When Cu2CrCl6 (R3) is calculated with optPBE-vdW, the net magnetic moment μ is 0.2 Bohr magnetons per atom.

We ran HSE on Au2ZnGeS2Se2 (Fmm2) (remark: doubtful: it includes the strain energy of another functional's geometry) and found that its heat of formation is -0.3 eV/atom.

When MnCo (Pnma) is calculated with MACE-MPA-0 (machine-learned potential), the Hill-averaged shear modulus GH is 84.55 GPa, the Young's modulus E in the Hill approximation is 209.4 GPa, the Hill-averaged Poisson ratio is 0.238, the aggregate compressional wave velocity VP is 5.251 km/s, the isotropic aggregate VS is 3.078 km/s and the Debye temperature from elastic constants is 462.6 K.

When Mg4SiGeO8 (F-43m, no. 216) (+0.75% biaxial strain in the (001) plane) is calculated with HSE, the calculated minimum vertical band gap is 5.907 eV, the strain energy is 1.048 meV per atom and the avg. in-plane stress (+ = tension) is 2.510 GPa.

We ran DFT-LDA on FeInZn3O6 (R3m, no. 160) (remark: doubtful: it includes the strain energy of another functional's geometry) and found that its heat of formation is -1.7 eV/atom.

We ran SevenNet-0 (machine-learned potential) on NbMoAl6 (P4/mmm) (-1.5% uniaxial strain along [001]) and found that its strain energy is 1.002 meV per atom and its uniaxial stress (tension positive) is -1.565 GPa.

We ran GGA-PBEsol on CoIrSc4 (P4/mmm, no. 123) and found that its spin polarization near the Fermi level is 7.76 %, its maximum site-projected spin moment is 0.663 Bohr magnetons, its E_MCA (positive: easy axis, negative: easy plane) is -0.007 meV per atom, its Ku is -0.061 MJ/m³ and its orbital moment m_orb of the most strongly magnetic element is 0.029 Bohr magnetons.

We ran PET-OMAD-S (machine-learned potential) on Ga5Ba5Ge (P-6m2, no. 187) and found that its bulk modulus K is 31 GPa.

When WSnS4 (P-4m2, no. 115) is calculated with TPSS (remark: doubtful: it includes the strain energy of another functional's geometry), the heat of formation is -0.5 eV/atom.

When calcite-type indium borate (R-3c, no. 167) (-1% uniaxial strain along [1-100]) is calculated with PET-OMat-S (machine-learned potential), the strain energy is 0.738 meV per atom and the uniaxial stress (tension positive) is -2.118 GPa.

We ran HSEsol on Ti3Br2Cl4 (P3m1) and found that its calculated energy gap is 0.9 eV.

When NiUP2 (P4/nmm, no. 129) is calculated with BEEF-vdW, the net magnetic moment μ is 0.4 Bohr magnetons per atom.

We ran SevenNet-0 (machine-learned potential) on LaGeTaO6 (P42nm, no. 102) and found that its elastic constant C44 is 23.40 GPa, its Hill-averaged Poisson ratio is 0.354, its aggregate compressional wave velocity VP is 5.723 km/s, its isotropic aggregate VS is 2.719 km/s and its Debye temperature from elastic constants is 388.1 K.

We ran GGA-PBEsol on BiMn2Na3O6 (C2, no. 5) (+2.25% biaxial strain in the (001) plane) and found that its maximum site-projected spin moment is 3.479 Bohr magnetons, its strain energy is 8.089 meV per atom and its avg. in-plane stress (+ = tension) is 4.858 GPa.

When Rb2SiH6 (Fm-3m, no. 225) (-3% biaxial strain in the (111) plane) is calculated with GGA-PBEsol, the electron effective mass is 0.43 m_0.

We ran PBEsol+SOC on CuNiCo (P3m1, no. 156) (at 12 GPa) and found that its DOS near EF (about ±0.2 eV) is 1.003 states/eV per atom, its maximum site-projected spin moment is 1.499 Bohr magnetons and its max. abs. orbital moment on a single atom is 0.059 Bohr magnetons.

We ran HSE06+D3(BJ) on Te2Se (P63mc, no. 186) (started as Cmc21) and found that its calculated minimum vertical band gap is 0.868 eV.

Measurements on Bi2Te3 (R-3m) at ambient pressure find a band gap of 0.15 eV (300 K). When bismuth telluride (Bi2Te3) (R-3m, no. 166) (at 1 GPa) is calculated with MS-B86bl, the calculated energy gap is 0.0 eV.

When B3NP2 (P3m1, no. 156) is calculated with GGA-PBEsol, the bulk modulus K is 198 GPa.

When ZnIr4Ca2Si3 (P-4m2, no. 115) (on the lattice of Ca2Ir4ZnGe3) is calculated with HSE, the DOS near EF (about ±0.2 eV) is 0.262 states/eV per atom.

We ran SOGGA on Au3In (Pmmn) and found that its DOS near EF (about ±0.2 eV) is 0.300 states/eV per atom.

When Sc3LuLi4Te8 (C2/m, no. 12) is calculated with r²SCAN, the calculated energy gap is 0.9 eV.

We ran r²SCAN on NiCoRh2Cr2 (Pm, no. 6) and found that its average volume per atom is 12 Å³/atom.

We ran GGA-PBEsol on Al4NiCoRu2 (P4mm, no. 99) and found that its heat of formation is -0.6 eV/atom.